Simulation summary

RPBE ΔSCF on r2SCAN+rVV10 geometries predicts that a surface Ru atom (bonded to O and 9 Ru, and to I of the adsorbate; 1.1 Å below the adsorbate-free surface's top heavy atom; one of 3 alike) beside reacted HI (split into I (on Ru) and H (on Ru)) on Ru(0001) with a quarter monolayer of atomic oxygen adsorbed at hcp hollows in a (2×2) arrangement (adsorbed at an areal density of 0.99/nm²) (remark: its lab check passed, but had no case like this; other products may be lower) has a Ru 3d5/2 core-electron binding energy (CEBE) from EF on a scale anchored to one measured line of 280.14 eV and a ΔEB(Ru 3d5/2) relative to the substrate line of 0.15 eV.